First-principles data

DFT (PBE) predicts that the neutral point defect Cu_i in Ca2SnPCl3 (P4/mmm) (28-site supercell, all Δμ = 0 relative to the elemental phases) has an energy of formation of 3.0 eV.
DFT (PBEsol) gives the (11-20) surface of CsNiCl3 (P6_3/mmc) (7.1 Å thick) a mean NN distance of 2.554 Å, a distance between the top and bottom atomic planes of the slab of 6.423 Å and a minimum nearest-neighbour distance of 2.307 Å.
r²SCAN+rVV10 predicts that CoRu (Cmcm) has a calculated band gap of 0.0 eV.
revTPSS gives the (100) surface of FeTeS (Pmn2_1) (5.4 Å thick) (remark: doubtful) a WF of 4.8 eV.
revPBE gives the neutral point defect v_Al (site 2 of 2) in InAl2BP4 (P3m1) (32-atom host supercell) (remark: doubtful) a total spin moment ms of the cell of 0.002 μB and a maximum atom-resolved spin moment of 0.000 μB.
DFT (PBE) gives the (001) surface of Si2C (Fd-3m) (10.1 Å thick) (remark: doubtful: it includes the strain energy of another functional's geometry) an E_surf of 0.7 J/m^2.
PBEsol+U gives Cu2WS2Se2 (Cmm2) a mh* (harmonic average over directions) of 0.697 mₑ.
PBE+D3(BJ) predicts that NbWSe3S (Cm) (remark: doubtful) has a density of states within about 0.4 eV of the Fermi energy of 0.479 states/eV per atom.